Calculated properties

1. hexagonal Mn3SbTe3 (P6_3/m, #176), (11-20) facet, top layer half a plane of Sb, then Mn: r²SCAN+rVV10 WF 5.08 eV
2. rhombohedral ordered Cd0.2Zn0.8Se (R3m, #160), V_Zn center, Wyckoff position 3a (0, 0, 0.4): r²SCAN with HSE06 band edges (remark: further charges may be stable) charge-state transition level (2−/−) referenced to the VBM 0.75 eV, charge-state transition level (2−/−) under the CBM 1.15 eV